Calculated properties

Calculations on Ga substituting for Zn in Pd2AgZn (P4/mmm) (25% Ga) with hybrid DFT (HSE06) yield a mean density of states in a window of roughly ±0.4 eV centred on EF of 0.213 states/eV per atom. Calculations on Al2 As1 Ga4 N3 P2 (R3) with hybrid DFT (HSE06) yield a mean density of states in a window of roughly ±0.4 eV centred on EF of 0.047 states/eV per atom. Calculations on Ga1 In3 P2 Sb2 (Pm) with r2SCAN+D3(BJ)+SOC yield a mean density of states in a window of roughly ±0.4 eV centred on EF of 0.076 states/eV per atom. With hybrid DFT (HSE06), we obtain for a neutral Ga vacancy (next to 2 Cu and 3 Ga) in SrCuGa6 (P4/mmm) (32-atom cell) a mean density of states in a window of roughly ±0.4 eV centred on EF of 0.240 states/eV per atom. With r2SCAN+D3(BJ)-ATM, we obtain for a neutral Ru-on-Pt antisite defect (Ru_Pt) (next to 8 Pt and 4 Ru) in Pt3 Ru4 (I4/mmm) (calculated in a cell of 35 atoms) a mean density of states in a window of roughly ±0.4 eV centred on EF of 0.902 states/eV per atom. With hybrid DFT (HSE06), we obtain for La2IrRhAu (Pm) a mean density of states in a window of roughly ±0.4 eV centred on EF of 0.485 states/eV per atom and a formation energy referenced to the Cmmm phases of La2Rh2Au and La2Ir2Au of 8.019 meV per atom. Calculations on a neutral Se-on-C antisite in Hf4AlC2Se (P-6m2) (32-atom cell) with hybrid DFT (HSE06) yield a mean density of states in a window of roughly ±0.4 eV centred on EF of 0.219 states/eV per atom. Calculations on Hf2Nb2Ta3TiC8 (P1) with HSE12+SOC yield a mean density of states in a window of roughly ±0.4 eV centred on EF of 0.232 states/eV per atom.